Computed values

Q: What does DFT-r2SCAN give for ZnSnHfN (No. 63)?
A: The ΔH_f is -0.31 eV atom⁻¹.

Q: What does BLYP give for La8Ir3 (R-3) (remark: doubtful: it includes the strain energy of another functional's geometry)?
A: The ΔH_f is -0.55 eV atom⁻¹.